Within r2SCAN+rVV10, Ta4HgSe (P4mm) is found to have a ρ of 14.56 g/cm^3, an E_coh per atom of 6.25 eV/atom and an electronic density of states at the Fermi level N(EF) of 0.646 per eV per atom.

Within r²SCAN, Ni2Cu2Zn3Sn (Pn-3m) is found to have a ρ of 8.89 g/cm^3, a ΔE vs. competing phases of 87 meV/atom, an E_coh per atom of 3.18 eV/atom and an electronic density of states at the Fermi level N(EF) of 0.34 per eV per atom.

K5LiIn2NHS5 (P1) was studied in r2SCAN+rVV10, where its ρ equals 2.65 g/cm^3, its ΔE vs. competing phases equals 71 meV/atom and its E_coh per atom equals 3.32 eV/atom.

TiB4 (R-3m) was studied in r²SCAN, where its ρ equals 3.62 g/cm^3, its ΔE vs. competing phases equals 408 meV/atom, its E_coh per atom equals 6.15 eV/atom and its electronic density of states at the Fermi level N(EF) equals 0.33 per eV per atom.

Within r²SCAN, orthorhombic perovskite NdVO3 is found to have a ρ of 6.84 g/cm^3. In the lab, NdVO3 (Pnma) shows a density of 6.868 g/cm³ (perovskite, from unit-cell volume).

SrAlTaO5 (C2/c) was studied in r²SCAN, where its ρ equals 5.87 g/cm^3, its ΔE vs. competing phases equals 9 meV/atom and its E_coh per atom equals 6.76 eV/atom.

Within r2SCAN+rVV10, In5P18 (P3m1) is found to have a ρ of 3.95 g/cm^3, a ΔE vs. competing phases of 131 meV/atom, an E_coh per atom of 3.38 eV/atom and an electronic density of states at the Fermi level N(EF) of 0.31 per eV per atom.

Within r²SCAN, Co2B (dicobalt boride) (P6222) is found to have a ρ of 8.29 g/cm^3, a ΔE vs. competing phases of 9 meV/atom, an E_coh per atom of 5.40 eV/atom and an electronic density of states at the Fermi level N(EF) of 0.71 per eV per atom. As measured, Co2B (I4/mcm) has a density of 8100 kg/m³.

Within r2SCAN+rVV10, InSnNb2S4 (R-3m) is found to have a ρ of 5.49 g/cm^3, a ΔE vs. competing phases of 39 meV/atom, an E_coh per atom of 4.99 eV/atom and an electronic density of states at the Fermi level N(EF) of 0.38 per eV per atom.

RbWO3 (Pm-3m) was studied in r²SCAN, where its ρ equals 8.44 g/cm^3, its ΔE vs. competing phases equals 83 meV/atom, its E_coh per atom equals 5.67 eV/atom and its electronic density of states at the Fermi level N(EF) equals 0.20 per eV per atom.

LiZn4AuSi4F30 (P1) was studied in r2SCAN+rVV10, where its ρ equals 4.39 g/cm^3, its ΔE vs. competing phases equals 12 meV/atom and its E_coh per atom equals 4.26 eV/atom.

LiBiS2 (I41/amd) was studied in r2SCAN+rVV10, where its ρ equals 5.46 g/cm^3, its ΔE vs. competing phases equals 13 meV/atom and its E_coh per atom equals 3.43 eV/atom.